Simulation summary

- Cu2InBSe4 (space group Aem2): BLYP+D3(BJ) (remark: doubtful: it includes the strain energy of another functional's geometry) energy relative to the I-4 order 31.52 meV/atom
- RuRhCo6 (space group Pmm2), +2% (001) biaxial strain: MGGAC density of states within about 0.2 eV of the Fermi level 0.958 states/eV per atom, spin polarisation near the Fermi level -40.36 %, largest spin moment on one atom 1.992 μB
- ZnSbP (space group P3m1): DFT-HSE06 energy of formation 0.1 eV per atom
- ordered TiS1.25Te0.75 (space group Pm): rev-vdW-DF2 density of states within about 0.4 eV of the Fermi level 0.464 states/eV per atom
- Zr3RhFe2Al3 (space group P-62m): MACE-MPA-0 (machine-learned potential) shear modulus (Hill average) 39.01 GPa, Young's modulus (Hill average) 105.4 GPa, elastic constant C11 174.8 GPa, elastic constant C12 81.61 GPa, elastic constant C13 110.1 GPa, elastic constant C33 118.1 GPa
- IrCo4Ni3 (space group C2/m): DFT-r2SCAN lattice constant a 16.51 Å, lattice constant b 2.544 Å, lattice constant c 4.304 Å, density 11.12 g/cm³, mean distance to the nearest neighbour 2.478 Å, β of the conventional cell 94.03 °
- Fe2NiB2 (space group P4/mbm): DFT (LDA) (remark: doubtful) energy of formation -0.4 eV per atom
- UAuCu4 (space group F-43m), +0.8% uniaxial strain along [001]: DFT (LDA) (remark: not the ground state) net moment 0.2 μB per atom